Computed values

Within DD-PBE0 on HSE06 geometries, Hf on Al's site next to Hf on Al's site in wurtzite AlN in P63mc (charge 0, spin 1, about Cs symmetry, nucleus: Al with 4 N at 1.85 to 1.90 Å, 3.03 Å from the atom with the most spin) (remark: the ground state is unsure) is found to have an aluminum-27 nuclear quadrupole coupling eQV_zz/h of -3.45 MHz and a spin density integrated over the atom's Voronoi cell of 0.042 electrons.

Within r2SCAN on HSE06 geometries, Ca on Al's site next to Si on Al's site in alpha-Al2O3 in R-3c (charge +2, spin 1, about C1 symmetry, nucleus: Al with 6 O at 1.80 to 2.15 Å, 5.86 Å from the atom with the most spin) is found to have an aluminum-27 nuclear quadrupole coupling eQV_zz/h of -6.96 MHz and a spin density integrated over the atom's Voronoi cell of -0.005 electrons.